DFT results

Task: estimate the rev-vdW-DF2 result for arsenic atom replacing gallium in a free-standing GaSe monolayer (remark: an unsure charge correction; such values missed their lab check).
Answer: charge-state transition level (−/2−) referenced to the VBM 2.39 eV, charge-state transition level (−/2−) under the CBM -0.53 eV and CTL (-1/-2) w.r.t. vacuum -3.63 eV

Task: estimate the LAK on r²SCAN geometries result for an O atom (bonded to 1 In, 1 Ga and 1 Zn at 1.82 to 2.06 Å) (the 2nd highest in coupling of 3 such) in amorphous phase of In-Ga-Zn-O with 1:3:6 cation stoichiometry (defect-free, quenched sample 7) (remark: such values missed their lab check; a learned potential made the glass).
Answer: oxygen-17 quadrupolar coupling C_Q 4.95 MHz